DFT results

Formula & Space group & Theory & a [Å] & c [Å] & ρ_calc [g/cm³] & Mean nearest-neighbor separation [Å] \\
\hline
BaRuAs & P4/nmm, no. 129 & rVV10 & 4.250 & 9.558 & 6.027 & 2.785 \\